Cu2RhBa in R3m
functional: SOGGA11
formation energy from the elements: -0.14 eV atom⁻¹

InBiSb2S6 in R3m
functional: rVV10
formation energy from the elements: -0.46 eV atom⁻¹

InTlTe2 in I-4m2
functional: PET-OMat-S (machine-learned potential)
formation energy from the elements: -0.33 eV atom⁻¹

SnZnP2 in R3m
functional: PET-MAD-S 1.6 (machine-learned potential)
formation energy from the elements: -0.23 eV atom⁻¹
lab value: SnZnP2 (I-42d): formation enthalpy -86.6 kJ/mol

GaCsCl3 in P-1
functional: PBEsol
formation energy from the elements: -1.56 eV atom⁻¹

WTi2 in Cmcm
functional: HSE06
formation energy from the elements: 0.16 eV atom⁻¹

PtPdAs4 in P2_1/c
functional: PBEsol
formation energy from the elements: -0.45 eV atom⁻¹

AuTi5 in Cmmm
functional: PET-MAD-S 1.6 (machine-learned potential)
formation energy from the elements: -0.20 eV atom⁻¹